Relaxed structures from a DFT study of interstitial H near the interface of SiO2 on the polar faces of 4H-SiC (model 3)

They can include metastable forms and reference structures, such as a clean host or a free molecule. Learned potentials proposed many of the starting structures, and made any amorphous part.

A periodic cell (C91H9O62Si119, charge -1), relaxed in r2SCAN:
281
Lattice="11.0972 0 0 -0.4268 11.089 0 -0.2774 0.1456 26.3739" pbc="T T T"
C 4.124 4.498 0.592
C 3.274 7.486 0.575
C 0.038 0.054 0.73
C 8.032 0.79 0.656
C 5.03 1.527 0.683
C 1.959 2.186 0.735
C 10.13 3.014 0.711
C 7.135 3.765 0.663
C 1.155 5.223 0.727
C 6.313 6.71 0.742
C 5.51 9.646 0.661
C 9.299 5.968 0.775
C 0.334 8.175 0.774
C 8.511 8.986 0.804
C 2.416 10.411 0.824
Si 3.716 2.753 1.223
Si 9.772 1.265 1.262
Si 6.737 2.028 1.298
Si 0.727 3.499 1.321
Si 8.85 4.244 1.308
Si 5.851 4.984 1.293
Si 2.866 5.74 1.254
Si 8.03 7.206 1.328
Si 5.014 7.942 1.289
Si 4.189 10.886 1.27
Si -0.104 6.458 1.354
Si 2.029 8.659 1.362
Si 10.23 9.447 1.393
Si 7.175 10.186 1.358
Si 1.626 0.545 1.605
C 3.724 2.761 3.148
C 9.731 1.277 3.183
C 6.728 2.022 3.183
C 0.748 3.499 3.211
C 8.857 4.237 3.198
C 5.861 4.981 3.178
C 2.886 5.731 3.162
C -0.096 6.46 3.234
C 8.018 7.218 3.211
C 5.011 7.942 3.182
C 2.041 8.666 3.244
C 7.166 10.164 3.226
C 4.17 10.888 3.182
C 10.178 9.427 3.266
C 1.615 0.543 3.393
Si 6.302 0.299 3.84
Si 8.441 2.51 3.827
Si 5.438 3.256 3.809
Si 2.46 4.001 3.817
Si 10.567 4.737 3.849
Si 7.58 5.476 3.825
Si 4.585 6.216 3.821
Si 6.725 8.433 3.839
Si 3.346 1.048 3.874
Si 0.313 1.793 3.895
Si 1.612 6.944 3.861
Si 9.727 7.697 3.867
Si 3.744 9.169 3.852
Si 0.769 9.885 3.934
Si 8.881 10.653 3.863
C 6.303 0.295 5.729
C 8.439 2.512 5.722
C 5.445 3.256 5.703
C 2.465 4 5.716
C 10.576 4.739 5.738
C 7.584 5.477 5.714
C 4.59 6.217 5.713
C 1.614 6.95 5.748
C 6.723 8.428 5.729
C 3.742 9.174 5.744
C 3.332 1.044 5.756
C 0.323 1.787 5.77
C 9.721 7.696 5.753
C 0.763 9.898 5.801
C 8.871 10.648 5.751
Si 6.725 2.023 6.347
Si 5.873 4.985 6.337
Si 1.613 0.549 6.395
Si 9.716 1.286 6.379
Si 3.745 2.773 6.364
Si 0.761 3.514 6.38
Si 8.868 4.244 6.351
Si 2.89 5.72 6.371
Si -0.093 6.466 6.38
Si 8.011 7.201 6.361
Si 5.015 7.935 6.369
Si 2.044 8.667 6.407
Si 10.146 9.415 6.406
Si 7.158 10.149 6.366
Si 4.173 10.895 6.381
C 9.719 1.281 8.25
C 6.722 2.02 8.224
C 3.737 2.773 8.236
C 8.877 4.249 8.227
C 5.875 4.988 8.21
C 8.017 7.204 8.24
C 7.158 10.142 8.249
C 1.607 0.547 8.277
C 0.766 3.513 8.26
C 2.887 5.722 8.252
C -0.089 6.477 8.261
C 5.011 7.932 8.252
C 2.039 8.671 8.29
C 10.147 9.419 8.291
C 4.165 10.893 8.257
Si 7.161 3.755 8.832
Si 10.993 0.058 8.926
Si 8.009 0.785 8.861
Si 5.001 1.542 8.886
Si 2.042 2.274 8.91
Si 10.154 3.005 8.88
Si 4.168 4.492 8.876
Si 1.182 5.241 8.909
Si 9.303 5.98 8.877
Si 6.311 6.712 8.864
Si 3.307 7.43 8.937
Si 0.333 8.195 8.942
Si 8.445 8.917 8.916
Si 5.444 9.657 8.885
Si 2.46 10.399 8.915
C 8.002 0.774 10.729
C 7.173 3.757 10.692
C 4.197 4.506 10.736
C 6.323 6.721 10.741
C 10.981 0.064 10.835
C 4.979 1.552 10.761
C 2.032 2.253 10.789
C 10.162 2.998 10.752
C 1.155 5.259 10.787
C 9.316 5.989 10.759
C 3.294 7.411 10.837
C 8.455 8.909 10.826
C 5.441 9.652 10.766
C 2.456 10.399 10.807
C 0.336 8.215 10.86
Si 6.708 2.027 11.279
Si 8.892 4.245 11.305
Si 5.886 4.989 11.301
Si 1.609 0.556 11.432
Si 9.671 1.303 11.42
Si 0.785 3.526 11.432
Si 8.023 7.163 11.431
Si 5.011 7.914 11.386
Si 7.152 10.143 11.381
Si 4.17 10.908 11.386
Si 3.697 2.853 11.509
Si 2.862 5.611 11.522
Si -0.085 6.482 11.457
Si 2.06 8.684 11.488
Si 10.15 9.441 11.509
H 2.527 3.995 12.141
C 6.726 2.005 13.09
C 8.901 4.267 13.127
C 5.855 4.993 13.123
C 1.613 0.602 13.322
C 9.614 1.304 13.347
C 0.668 3.519 13.319
C 5.036 7.893 13.263
C 7.143 10.12 13.257
C 4.195 10.885 13.273
C -0.062 6.497 13.381
C 8.028 7.12 13.36
C 2.08 8.737 13.432
C 3.836 2.767 13.509
C 2.875 5.734 13.493
C 10.155 9.47 13.473
Si 6.325 0.344 13.763
Si 0.234 1.802 13.848
Si 6.743 8.364 13.838
Si 3.376 1.027 13.932
Si 8.29 2.664 13.853
Si 5.654 3.301 13.897
Si 10.507 4.768 13.889
Si 7.534 5.272 13.878
Si 4.639 6.156 13.871
Si 2.393 3.926 13.982
Si 9.717 7.692 14.01
Si 3.857 9.168 13.958
Si 8.779 10.671 13.99
Si 1.649 7.018 14.05
Si 0.807 10.007 14.062
C 7.176 3.737 15.109
O 6.441 0.56 15.385
O 0.09 1.838 15.466
O 10.207 4.858 15.525
O 4.909 5.96 15.483
H 9.698 7.666 15.494
O 6.711 8.275 15.469
O 3.428 0.809 15.555
O 4.222 9.14 15.6
O 8.458 10.688 15.631
O 2.038 3.636 15.662
O 1.71 7.233 15.698
O 0.991 10.245 15.719
H 7.18 3.73 16.195
Si 7.107 11.109 16.442
Si 1.02 2.65 16.505
Si 5.551 8.755 16.49
Si 2.381 0.163 16.596
Si 10.519 4.877 17.104
Si 4.72 6.065 17.069
Si 1.851 6.76 17.233
O 1.708 1.451 17.344
O 6.297 9.963 17.283
O 7.904 1.207 17.462
O -0.005 3.418 17.506
O 0.595 5.856 17.547
O 3.18 5.892 17.467
O 5.221 7.548 17.52
O 5.505 4.877 17.818
O 2.699 10.515 17.82
O 9.321 5.482 18.029
O 1.828 7.845 18.439
Si 7.598 1.666 18.954
O 7.03 3.177 19.02
Si 5.718 4.102 19.211
Si 9.628 6.256 19.443
O 10.5 7.643 19.441
Si 2.573 10.522 19.427
O 4.462 3.167 19.632
O 6.53 0.676 19.689
Si 0.905 8.21 19.728
O 8.992 1.61 19.781
O 3.832 9.612 19.922
O 1.153 9.821 19.86
O 8.177 6.658 20.019
O 3.063 0.927 20.072
O 5.976 5.205 20.367
O 10.425 5.162 20.359
O 5.882 7.864 20.512
Si 3.846 2.171 20.762
Si 6.771 6.544 20.793
Si 4.777 8.927 21.038
O 1.349 7.612 21.182
Si 6.28 0.593 21.299
Si 9.05 1.688 21.387
O 5.029 1.538 21.676
O 2.921 3.038 21.759
O 9.409 3.184 21.839
Si 10.357 4.487 21.822
O 5.582 10.151 21.754
O 10.13 0.658 21.995
O 7.605 1.224 21.985
O 3.815 8.117 22.045
O 2.793 5.689 22.092
Si 2.467 7.267 22.299
O 7.108 6.391 22.376
O 0.693 4.129 22.451
Si 2.296 4.244 22.627
O 9.649 5.564 22.777
O 8.741 9.636 23.244
Si 8.26 5.999 23.429
Si 9.503 11.057 23.435
O 2.015 7.592 23.859
O -0.124 11.018 24.102
O 2.71 4.184 24.208
O 8.671 7.281 24.304
Si 8.059 8.743 24.412
O 9.032 0.834 24.453
O 7.777 4.908 24.489
O 6.453 8.618 24.508
O 5.285 4.137 24.594
O 7.142 2.43 24.65
O 4.081 6.406 24.744
O 3.963 9.111 24.673
O 5.963 11.103 24.651
Si 3.171 7.732 25.046
Si 3.922 4.824 25.102
Si 7.594 0.992 25.18
Si 6.761 3.877 25.188
Si 5.387 9.675 25.182
Si 0.824 0.392 25.552
O 1.365 1.966 25.686
O 8.54 9.445 25.777
O 1.748 10.548 25.771
H 4.76 1.655 25.958
H 9.886 3.182 25.986
H 0.825 5.363 26.002
H 6.053 6.854 26.021
H 9.058 6.128 26.061
H 0.056 8.332 26.05

A periodic cell (C91H9O62Si119, net moment 1 μB), relaxed in r2SCAN:
281
Lattice="11.0972 0 0 -0.4268 11.089 0 -0.2774 0.1456 26.3739" pbc="T T T"
C 4.123 4.499 0.592
C 3.273 7.487 0.577
C 0.038 0.055 0.734
C 8.031 0.791 0.658
C 5.029 1.528 0.685
C 1.959 2.186 0.738
C 10.129 3.015 0.714
C 7.135 3.766 0.664
C 1.154 5.223 0.73
C 6.312 6.711 0.745
C 5.508 9.647 0.662
C 9.297 5.969 0.779
C 0.333 8.175 0.777
C 8.509 8.986 0.807
C 2.415 10.412 0.828
Si 3.716 2.754 1.221
Si 9.771 1.266 1.26
Si 6.737 2.029 1.296
Si 0.726 3.5 1.321
Si 8.848 4.244 1.308
Si 5.85 4.984 1.291
Si 2.865 5.741 1.252
Si 8.029 7.206 1.329
Si 5.012 7.943 1.287
Si 4.189 10.886 1.268
Si -0.105 6.458 1.353
Si 2.028 8.66 1.361
Si 10.229 9.448 1.392
Si 7.173 10.187 1.356
Si 1.625 0.546 1.606
C 9.729 1.277 3.186
C 6.727 2.023 3.186
C 3.722 2.762 3.151
C 0.747 3.499 3.215
C 8.854 4.238 3.203
C 5.859 4.981 3.181
C 2.884 5.731 3.165
C -0.097 6.46 3.238
C 8.016 7.218 3.216
C 5.01 7.942 3.184
C 2.039 8.667 3.248
C 7.165 10.165 3.228
C 4.169 10.889 3.185
C 10.177 9.427 3.27
C 1.614 0.544 3.396
Si 6.301 0.299 3.836
Si 8.439 2.51 3.824
Si 5.437 3.257 3.807
Si 2.458 4.002 3.815
Si 10.565 4.737 3.847
Si 7.576 5.476 3.825
Si 4.584 6.216 3.818
Si 6.724 8.433 3.835
Si 3.743 9.17 3.848
Si 3.344 1.049 3.873
Si 0.311 1.794 3.893
Si 1.61 6.945 3.859
Si 9.726 7.697 3.866
Si 0.767 9.887 3.932
Si 8.879 10.654 3.86
C 6.301 0.295 5.731
C 8.437 2.512 5.725
C 5.443 3.256 5.709
C 2.463 4 5.72
C 10.573 4.739 5.743
C 7.578 5.476 5.723
C 4.588 6.217 5.717
C 6.723 8.428 5.73
C 3.741 9.174 5.745
C 3.33 1.045 5.761
C 0.321 1.787 5.774
C 1.612 6.951 5.753
C 9.72 7.695 5.758
C 0.761 9.901 5.806
C 8.869 10.648 5.753
Si 6.724 2.023 6.342
Si 8.864 4.243 6.348
Si 5.866 4.984 6.34
Si 1.611 0.553 6.396
Si 9.713 1.285 6.375
Si 3.742 2.774 6.36
Si 0.758 3.513 6.374
Si 2.889 5.72 6.364
Si -0.095 6.464 6.378
Si 8.009 7.2 6.359
Si 5.016 7.937 6.359
Si 2.042 8.67 6.399
Si 10.143 9.416 6.401
Si 7.157 10.149 6.362
Si 4.172 10.894 6.375
C 6.721 2.019 8.226
C 3.734 2.772 8.244
C 8.872 4.248 8.232
C 5.864 4.985 8.229
C 8.015 7.203 8.245
C 5.015 7.934 8.248
C 1.606 0.553 8.291
C 9.717 1.28 8.252
C 0.762 3.51 8.264
C 2.884 5.723 8.257
C -0.09 6.474 8.27
C 2.036 8.675 8.289
C 10.144 9.421 8.292
C 7.158 10.141 8.25
C 4.163 10.891 8.258
Si 7.156 3.753 8.832
Si 10.989 0.058 8.925
Si 8.009 0.782 8.858
Si 5.004 1.536 8.868
Si 2.041 2.282 8.914
Si 10.147 3.003 8.87
Si 4.154 4.489 8.884
Si 1.181 5.236 8.902
Si 9.3 5.979 8.877
Si 6.31 6.712 8.864
Si 3.311 7.439 8.907
Si 0.328 8.197 8.934
Si 8.443 8.916 8.915
Si 5.446 9.657 8.879
Si 2.458 10.401 8.914
C 8.002 0.771 10.731
C 7.16 3.755 10.696
C 6.319 6.714 10.744
C 10.981 0.067 10.838
C 4.993 1.535 10.753
C 2.044 2.286 10.825
C 10.146 2.993 10.751
C 4.146 4.488 10.78
C 1.17 5.226 10.797
C 9.315 5.983 10.764
C 3.321 7.44 10.81
C 0.322 8.222 10.849
C 8.452 8.906 10.831
C 5.444 9.652 10.766
C 2.454 10.407 10.809
Si 6.72 2.022 11.283
Si 8.879 4.247 11.31
Si 5.873 4.986 11.308
Si 1.605 0.558 11.44
Si 9.665 1.294 11.425
Si 0.737 3.51 11.413
Si 8.024 7.159 11.436
Si 5.031 7.922 11.391
Si 7.153 10.141 11.387
Si 4.17 10.892 11.391
Si 3.759 2.78 11.467
Si 2.866 5.709 11.479
Si -0.084 6.481 11.466
Si 2.048 8.69 11.497
Si 10.143 9.443 11.514
H 1.65 6.962 12.161
C 6.715 2.002 13.093
C 8.904 4.257 13.134
C 5.857 4.99 13.125
C 1.604 0.595 13.325
C 0.709 3.522 13.297
C 5.026 7.887 13.268
C 7.139 10.116 13.263
C 4.192 10.889 13.275
C 9.612 1.305 13.352
C -0.083 6.488 13.408
C 8.023 7.116 13.365
C 3.792 2.781 13.451
C 2.878 5.665 13.469
C 2.085 8.746 13.454
C 10.152 9.466 13.481
Si 6.323 0.34 13.774
Si 0.237 1.8 13.846
Si 6.739 8.359 13.849
Si 3.36 1.026 13.921
Si 8.282 2.658 13.862
Si 5.647 3.304 13.893
Si 10.508 4.758 13.896
Si 7.536 5.269 13.885
Si 4.641 6.144 13.874
Si 1.651 7.003 14.049
Si 9.705 7.692 14.027
Si 3.858 9.171 13.973
Si 8.776 10.668 14.001
Si 2.389 3.91 14.054
Si 0.801 10.004 14.078
C 7.163 3.732 15.113
O 6.442 0.56 15.391
O 3.418 0.842 15.545
O 0.087 1.866 15.46
O 10.208 4.819 15.528
O 4.876 5.953 15.485
H 9.688 7.666 15.511
O 6.706 8.263 15.476
O 4.23 9.153 15.605
O 8.456 10.688 15.636
O 2.047 3.631 15.688
O 1.773 7.208 15.691
O 0.999 10.251 15.726
H 7.17 3.726 16.198
Si 1.008 2.643 16.532
Si 5.551 8.754 16.503
Si 7.108 11.112 16.456
Si 2.396 0.167 16.601
Si 10.513 4.878 17.113
Si 4.719 6.053 17.082
Si 1.868 6.752 17.239
O 1.702 1.444 17.349
O 6.302 9.96 17.288
O 7.907 1.213 17.464
O -0.003 3.422 17.526
O 0.595 5.862 17.511
O 3.184 5.867 17.492
O 5.211 7.543 17.519
O 5.525 4.871 17.809
O 2.727 10.527 17.813
O 9.321 5.492 18.029
O 1.837 7.844 18.432
Si 7.607 1.668 18.964
O 7.046 3.182 19.023
Si 5.731 4.103 19.214
Si 9.629 6.266 19.449
O 10.511 7.646 19.428
Si 2.588 10.528 19.427
O 4.472 3.171 19.626
O 6.536 0.679 19.69
Si 0.913 8.216 19.724
O 9.003 1.605 19.781
O 1.163 9.828 19.839
O 3.841 9.614 19.92
O 8.181 6.671 20.02
O 3.073 0.935 20.063
O 5.981 5.214 20.36
O 10.428 5.167 20.354
O 5.886 7.87 20.512
Si 3.854 2.178 20.761
Si 6.775 6.552 20.797
Si 4.783 8.931 21.043
O 1.356 7.621 21.176
Si 6.285 0.598 21.303
Si 9.059 1.689 21.389
O 5.035 1.545 21.675
O 2.926 3.046 21.752
O 9.415 3.187 21.833
Si 10.361 4.491 21.82
O 5.586 10.157 21.758
O 10.136 0.658 21.998
O 7.612 1.229 21.985
O 3.817 8.124 22.047
O 2.796 5.695 22.09
Si 2.47 7.272 22.298
O 0.697 4.134 22.446
O 7.11 6.394 22.378
Si 2.3 4.249 22.623
O 9.651 5.568 22.772
O 8.741 9.637 23.247
Si 8.264 6 23.43
Si 9.505 11.056 23.438
O 2.015 7.595 23.858
O -0.122 11.014 24.106
O 2.712 4.186 24.205
O 8.674 7.281 24.308
Si 8.06 8.742 24.414
O 9.035 0.833 24.457
O 7.781 4.909 24.491
O 6.454 8.617 24.512
O 5.286 4.139 24.596
O 7.144 2.43 24.652
O 4.081 6.409 24.748
O 3.962 9.114 24.675
O 5.964 11.104 24.653
Si 3.17 7.734 25.044
Si 3.922 4.825 25.099
Si 7.596 0.993 25.179
Si 6.763 3.879 25.186
Si 5.388 9.675 25.181
Si 0.825 0.392 25.552
O 1.365 1.967 25.691
O 8.541 9.444 25.781
O 1.749 10.548 25.776
H 4.759 1.656 25.959
H 9.884 3.184 25.989
H 0.823 5.363 26.004
H 6.053 6.855 26.024
H 9.056 6.129 26.064
H 0.055 8.332 26.053

A periodic cell (C91H9O62Si119, charge +1), relaxed in r2SCAN:
281
Lattice="11.0972 0 0 -0.4268 11.089 0 -0.2774 0.1456 26.3739" pbc="T T T"
C 4.125 4.495 0.596
C 3.274 7.484 0.583
C 0.039 0.051 0.737
C 8.033 0.786 0.662
C 5.03 1.524 0.688
C 1.96 2.182 0.741
C 10.13 3.01 0.718
C 7.136 3.762 0.67
C 1.155 5.219 0.734
C 6.313 6.707 0.749
C 5.509 9.644 0.667
C 9.299 5.965 0.784
C 0.334 8.171 0.78
C 8.509 8.983 0.81
C 2.416 10.408 0.832
Si 3.717 2.751 1.219
Si 9.772 1.261 1.259
Si 6.739 2.025 1.296
Si 0.727 3.496 1.32
Si 8.849 4.24 1.308
Si 5.851 4.98 1.291
Si 2.867 5.738 1.252
Si 8.03 7.203 1.328
Si 5.013 7.94 1.288
Si 4.19 10.882 1.268
Si -0.104 6.454 1.354
Si 2.029 8.656 1.362
Si 10.23 9.444 1.391
Si 7.173 10.183 1.357
Si 1.625 0.542 1.607
C 9.73 1.273 3.191
C 6.728 2.018 3.19
C 3.724 2.758 3.155
C 0.748 3.495 3.219
C 8.855 4.233 3.207
C 5.86 4.978 3.186
C 2.885 5.727 3.17
C -0.096 6.456 3.242
C 8.017 7.214 3.219
C 5.01 7.938 3.19
C 7.165 10.16 3.233
C 4.17 10.885 3.189
C 2.04 8.662 3.253
C 10.177 9.422 3.273
C 1.615 0.54 3.401
Si 6.301 0.295 3.836
Si 8.44 2.505 3.822
Si 5.438 3.253 3.805
Si 2.46 3.997 3.813
Si 10.566 4.732 3.845
Si 7.577 5.472 3.823
Si 4.585 6.212 3.818
Si 6.724 8.429 3.835
Si 3.744 9.165 3.848
Si 3.346 1.044 3.87
Si 0.312 1.789 3.891
Si 1.612 6.94 3.858
Si 9.726 7.692 3.864
Si 0.768 9.882 3.931
Si 8.88 10.648 3.858
C 6.303 0.29 5.736
C 8.438 2.507 5.728
C 5.445 3.252 5.712
C 2.464 3.995 5.726
C 10.573 4.735 5.747
C 7.578 5.472 5.726
C 4.589 6.212 5.722
C 6.723 8.423 5.736
C 3.332 1.04 5.764
C 0.322 1.782 5.778
C 1.613 6.946 5.757
C 9.721 7.69 5.762
C 3.742 9.169 5.751
C 0.763 9.895 5.81
C 8.87 10.641 5.756
Si 6.725 2.018 6.34
Si 8.863 4.24 6.341
Si 5.868 4.98 6.338
Si 1.614 0.546 6.388
Si 9.713 1.278 6.367
Si 3.746 2.769 6.354
Si 0.759 3.509 6.367
Si 2.891 5.717 6.361
Si -0.094 6.461 6.374
Si 8.009 7.196 6.357
Si 5.016 7.932 6.362
Si 2.044 8.664 6.399
Si 10.145 9.409 6.399
Si 7.157 10.143 6.359
Si 4.174 10.889 6.373
C 6.722 2.015 8.231
C 3.74 2.768 8.245
C 8.869 4.246 8.232
C 5.865 4.981 8.234
C 8.015 7.198 8.249
C 1.608 0.544 8.29
C 9.716 1.271 8.251
C 0.763 3.506 8.274
C 2.888 5.719 8.263
C -0.09 6.471 8.275
C 5.012 7.928 8.259
C 2.038 8.668 8.296
C 10.147 9.413 8.298
C 7.158 10.134 8.254
C 4.166 10.887 8.263
Si 10.133 2.995 8.842
Si 7.155 3.749 8.831
Si 10.991 0.05 8.918
Si 8.006 0.774 8.854
Si 5.008 1.53 8.868
Si 2.053 2.267 8.887
Si 4.158 4.484 8.881
Si 1.185 5.243 8.887
Si 9.299 5.976 8.873
Si 6.31 6.708 8.865
Si 3.311 7.434 8.917
Si 0.332 8.192 8.939
Si 8.444 8.91 8.913
Si 5.447 9.652 8.881
Si 2.463 10.393 8.91
C 7.999 0.764 10.732
C 10.123 2.979 10.741
C 7.164 3.752 10.703
C 6.318 6.712 10.749
C -0.112 0.059 10.836
C 4.994 1.533 10.762
C 2.057 2.268 10.819
C 4.15 4.484 10.785
C 1.175 5.228 10.81
C 9.316 5.981 10.767
C 3.299 7.426 10.837
C 8.455 8.902 10.834
C 5.442 9.647 10.771
C 2.459 10.397 10.811
C 0.339 8.202 10.869
Si 0.722 3.461 11.222
Si 6.724 2.02 11.287
Si 8.872 4.254 11.316
Si 5.88 4.985 11.312
Si 1.61 0.537 11.431
Si 9.66 1.273 11.418
Si 8.021 7.161 11.439
Si 5.026 7.918 11.396
Si 7.153 10.134 11.389
Si 4.174 10.887 11.396
Si 3.772 2.781 11.476
Si 2.89 5.699 11.476
Si -0.099 6.48 11.466
Si 2.051 8.691 11.497
Si 10.147 9.432 11.513
H 1.083 4.386 12.679
C 6.726 2.003 13.099
C 8.908 4.261 13.142
C 5.858 4.992 13.132
C 1.617 0.601 13.316
C 9.629 1.318 13.342
C 5.033 7.891 13.272
C 7.147 10.122 13.266
C 4.195 10.888 13.282
C 0.735 3.594 13.368
C -0.064 6.494 13.401
C 8.03 7.119 13.37
C 2.084 8.729 13.436
C 3.805 2.783 13.473
C 2.873 5.68 13.462
C 10.157 9.472 13.478
Si 6.329 0.34 13.783
Si 0.257 1.787 13.814
Si 3.373 1.022 13.934
Si 8.287 2.661 13.872
Si 5.667 3.306 13.905
Si 7.532 5.278 13.894
Si 4.648 6.155 13.88
Si 6.745 8.365 13.855
Si 10.454 4.81 13.961
Si 9.712 7.704 14.027
Si 3.861 9.168 13.977
Si 8.784 10.673 14.004
Si 1.654 7.011 14.063
Si 0.806 9.997 14.072
Si 2.477 3.928 14.155
C 7.173 3.737 15.121
O 6.448 0.566 15.396
O 0.116 1.968 15.409
O 4.86 5.944 15.489
H 9.703 7.672 15.508
O 6.708 8.264 15.479
O 3.407 0.85 15.556
O 10.157 4.852 15.57
O 4.231 9.155 15.606
O 8.465 10.708 15.635
O 1.77 7.211 15.694
O 0.999 10.252 15.713
O 2.101 3.65 15.756
H 7.175 3.732 16.207
Si 5.555 8.759 16.509
Si 7.114 11.122 16.466
Si 2.389 0.159 16.61
Si 1.016 2.663 16.556
Si 4.718 6.056 17.093
Si 10.495 4.895 17.157
O 1.66 1.425 17.342
Si 1.865 6.766 17.254
O 6.309 9.965 17.287
O 7.915 1.222 17.469
O -0.012 3.431 17.531
O 0.596 5.867 17.508
O 3.181 5.881 17.497
O 5.215 7.546 17.518
O 5.522 4.87 17.807
O 2.721 10.528 17.819
O 9.312 5.51 18.066
O 1.826 7.862 18.434
Si 7.611 1.676 18.974
O 7.049 3.189 19.015
Si 5.735 4.107 19.219
O 10.508 7.662 19.438
Si 2.59 10.535 19.439
Si 9.626 6.286 19.49
O 4.474 3.177 19.624
O 6.538 0.685 19.692
Si 0.909 8.231 19.739
O 9.009 1.614 19.786
O 1.162 9.841 19.847
O 3.842 9.619 19.923
O 3.075 0.947 20.056
O 8.181 6.692 20.057
O 5.986 5.221 20.358
O 10.437 5.181 20.37
O 5.877 7.872 20.525
Si 3.855 2.187 20.764
Si 6.768 6.558 20.82
Si 4.779 8.939 21.055
O 1.355 7.629 21.182
Si 6.287 0.605 21.308
Si 9.063 1.693 21.396
O 5.035 1.552 21.675
O 2.924 3.055 21.749
O 9.42 3.191 21.837
Si 10.363 4.496 21.835
O 5.585 10.165 21.762
O 10.137 0.657 22.002
O 7.613 1.237 21.986
O 2.795 5.702 22.094
O 3.809 8.137 22.058
Si 2.467 7.277 22.308
O 7.094 6.386 22.4
O 0.698 4.14 22.46
Si 2.301 4.255 22.628
O 9.646 5.576 22.776
O 8.739 9.634 23.25
Si 8.26 5.999 23.443
Si 9.506 11.053 23.44
O 2.01 7.595 23.867
O -0.122 11.01 24.108
O 2.716 4.186 24.208
O 8.671 7.279 24.321
Si 8.059 8.742 24.418
O 9.037 0.832 24.46
O 7.793 4.902 24.504
O 6.452 8.615 24.516
O 5.292 4.144 24.599
O 7.14 2.426 24.658
O 3.958 9.115 24.683
O 5.964 11.102 24.657
O 4.082 6.411 24.753
Si 3.169 7.734 25.048
Si 3.926 4.827 25.101
Si 7.597 0.989 25.18
Si 6.766 3.876 25.19
Si 5.387 9.674 25.183
Si 0.827 0.388 25.553
O 1.367 1.963 25.695
O 8.539 9.446 25.786
O 1.749 10.543 25.782
H 4.761 1.651 25.962
H 9.885 3.18 25.993
H 0.825 5.359 26.008
H 6.053 6.853 26.028
H 9.058 6.125 26.069
H 0.057 8.327 26.056
